Simulation summary

With HSE06 hybrid DFT, we obtain for Rb3Be2PaO6 [P-3m1] a calculated band gap of 4.25 eV. Calculations on SrMoF$_{5}$ [C2/c, No. 15] with r²SCAN+U shifted to the HSE06 gap yield a refractive index at 589 nm (at 63° from c) of 1.56, a refractive index at 589 nm (along b) of 1.57 and a refractive index at 589 nm (at 27° from a) of 1.60. With r2SCAN meta-GGA, we obtain for Ca$_{2}$Ag$_{2}$In [C2/c, No. 15] a mean Bader charge (Ca) of 1.37 e, a mean Bader charge (Ag) of -0.96 e and a mean Bader charge (In) of -0.82 e. With r2SCAN meta-GGA, we obtain for Zr$_{2}$ON$_{2}$ [P1, No. 1] a distance to the next valence band of 0.13 eV. With r2SCAN meta-GGA, we obtain for SrMg$_{9}$Au$_{2}$ [I4$_{1}$/amd, No. 141] a mean Bader basin volume (Sr) of 23.5 Å³, a mean Bader basin volume (Mg) of 13.7 Å³ and a mean Bader basin volume (Au) of 59.5 Å³. Calculations on C9H11BrN2O4 [P21] with r²SCAN+rVV10 yield a nearest neighbours (H–Br) of 2.16 Å. Calculations on K$_{2}$Ba$_{3}$Br$_{8}$ [Cmmm, No. 65] with r²SCAN+rVV10 yield a nearest neighbours (Ba–Br) of 3.17 Å and a nearest neighbours (K–Br) of 3.23 Å. With r2SCAN meta-GGA, we obtain for Y$_{4}$CoCu$_{3}$ [Pmm2, No. 25] a volume of 21.2 Å³ per atom. With r2SCAN meta-GGA, we obtain for Ba$_{4}$LuSbO$_{8}$ [Cmmm, No. 65] a distance to the next valence band of 0.23 eV. With r2SCAN meta-GGA, we obtain for Sc$_{4}$Rh$_{3}$Pd [R$\bar{3}$m, No. 166] a permittivity at 633 nm (ε1) of -5.7 and a permittivity at 633 nm (ε2) of 11. Calculations on BaCa$_{2}$MgSi$_{2}$O$_{8}$ [P$\bar{3}$m1, No. 164] with HSE06 hybrid DFT yield a calculated band gap of 6.59 eV. With r²SCAN+rVV10, we obtain for NaCa$_{2}$YBr$_{8}$ [P2/m, No. 10] a distance to the next valence band of 0.03 eV.